{"formula": "Y4MgAg2Zn", "sg": "R-3m", "case": "(0001) surface, ending in Ag over Y", "xc": "DFT (r2SCAN)", "WF [eV]": 3.13}
{"formula": "YPt2Sn", "sg": "P63/mmc", "case": "(10-10) surface, ending in YPt2 over YPt2", "xc": "DFT (r2SCAN)", "WF [eV]": 3.67}
{"formula": "yttrium platinum phosphide YPt3P", "sg": "P4mm, #99", "case": "(100) surface, top layer half a layer of YPt, then Pt2P", "xc": "DFT (r2SCAN)", "WF [eV]": 4.12}
{"formula": "NaV3(PO4)3", "sg": "Ima2", "case": "(101) surface, ending in V over O", "xc": "DFT (r2SCAN)", "WF [eV]": 3.11}
{"formula": "Zr-Al-Sn compound Zr5AlSn3", "sg": "P63/mcm, #193", "case": "(0001) surface, top layer 2 Zr (out of Zr2Al), then Zr3Sn3", "xc": "DFT (r2SCAN)", "WF [eV]": 3.00}
{"formula": "titanium palladium carbide Ti2PdC", "sg": "P63/mmc, #194", "case": "(10-11) surface, top layer Ti, then C", "xc": "DFT (r2SCAN)", "WF [eV]": 3.51}
{"formula": "calcium magnesium platinum silicide CaMgPt2Si2", "sg": "P-3m1, #164", "case": "(0001) surface, top layer half a layer of Ca, then PtSi", "xc": "DFT (r2SCAN)", "WF [eV]": 1.73}
{"formula": "Ti-Bi compound Ti2Bi", "sg": "I4/mmm, #139", "case": "(101) surface, top layer Ti, then Ti and Ti", "xc": "DFT (r2SCAN)", "WF [eV]": 3.71}
{"formula": "gallium vanadium oxide Ga2VO4", "sg": "Imma, #74", "case": "(101) surface, top layer Ga, then 4 O", "xc": "DFT (r2SCAN)", "WF [eV]": 3.80}
{"formula": "Yb-Ag compound YbAg", "sg": "Pm-3m, #221", "case": "(100) surface, top layer Ag, then Yb", "xc": "DFT (r2SCAN)", "WF [eV]": 4.04}
{"formula": "calcium nickel germanide Ca4Ni4Ge3", "sg": "Cmcm, #63", "case": "(100) surface, top layer Ca4Ni4Ge3, then Ca4Ni4Ge3", "xc": "DFT (r2SCAN)", "WF [eV]": 3.32}
{"formula": "Sc-Al compound ScAl3", "sg": "R-3m, #166", "case": "(01-12) surface, top layer Al, then Sc", "xc": "DFT (r2SCAN)", "WF [eV]": 4.19}
{"formula": "PdCaBN(101) slab", "sg": "P4/nmm, #129", "case": "top layer Ca, then Pd", "xc": "DFT (r2SCAN)", "WF [eV]": 2.57}
{"formula": "Y6PdTe2", "sg": "Pnma", "case": "(101) surface, ending in Y over Y and Y", "xc": "r²SCAN+rVV10", "WF [eV]": 3.35}
{"formula": "Ba4Zn3Al", "sg": "Pmm2", "case": "(001) surface, ending in Ba over Zn", "xc": "DFT (r2SCAN)", "WF [eV]": 1.91}
{"formula": "lanthanum palladium silicide LaPd2Si2", "sg": "I4/mmm, #139", "case": "(001) surface, top layer half a layer of La, then Si", "xc": "DFT (r2SCAN)", "WF [eV]": 2.33}
{"formula": "Y-Sc-Al compound Y3ScAl4", "sg": "P4/mmm, #123", "case": "(001) surface, top layer Y, then Al and Sc", "xc": "DFT (r2SCAN)", "WF [eV]": 3.45}
{"formula": "SmPt2Si2", "sg": "P4/nmm", "case": "(101) surface, ending in half a plane of Sm over PtSi", "xc": "DFT (r2SCAN)", "WF [eV]": 3.27}
{"formula": "Ta-W-Ir compound TaWIr6", "sg": "P-6m2, #187", "case": "(10-10) surface, top layer 2 Ir, then WIr", "xc": "DFT (r2SCAN)", "WF [eV]": 5.11}
{"formula": "Pa3Sb4", "sg": "I-43d", "case": "(100) surface, ending in half a plane of Sb over 2 Pa", "xc": "r²SCAN+rVV10", "WF [eV]": 3.85}
{"formula": "titanium boride TiB", "sg": "Pnma, #62", "case": "(001) surface, top layer Ti, then B", "xc": "DFT (r2SCAN)", "WF [eV]": 3.70}
{"formula": "MgTa2S4", "sg": "Imm2", "case": "(010) surface, ending in Mg over 2 S", "xc": "DFT (r2SCAN)", "WF [eV]": 4.11}
{"formula": "Mn-Co compound Mn5Co", "sg": "Cmmm, #65", "case": "(010) surface, top layer 2 Mn, then MnCo", "xc": "DFT (r2SCAN)", "WF [eV]": 3.79}
{"formula": "barium magnesium germanide BaMg2Ge2", "sg": "I4/mmm, #139", "case": "(103) surface, top layer Mg, then Ge", "xc": "DFT (r2SCAN)", "WF [eV]": 3.31}